| formula | space group | system | functional | result | experimental value |
|---|---|---|---|---|---|
| zinc-blende BeS | F-43m | - | the RPA on formation and cohesion (on PBEsol's orbitals) | formation energy E_f at the RPA level -1.30 eV atom⁻¹; cohesive energy E_coh from ACFDT-RPA 4.24 eV atom⁻¹ | formation enthalpy = -56.1 kcal/mol, or -1.22 eV/atom (298 K), cohesive energy = 824 kJ/mol (heats of formation) |
| Li4Fe3WO8 | C2 | element: Fe | r2SCAN+U+V | mean U_LR (r2SCAN) 6.20 eV; r2SCAN linear-response inter-site V averaged over the ligands 0.67 eV | - |
| tungsten monoboride (WB) | Fm-3m | - | r2SCAN | crystallographic density Dx 14.65 g/cc; cohesive energy (E_coh) 7.21 eV atom⁻¹; Fermi-level density of states 0.48 per eV per atom | WB (I41/amd): density = 15.2 g/cm³ (298 K); WB (tetragonal, I41/amd): cohesive energy = 7.73 eV per atom (atomization energy from thermochemical data at 298 K) |
| ordered Hf0.5Zr0.5I2 | Pmn2_1 | - | r2SCAN+rVV10 | crystallographic density Dx 6.76 g/cc; energy above the lowest-energy combination of other phases 21 meV/atom; cohesive energy (E_coh) 4.03 eV atom⁻¹ | - |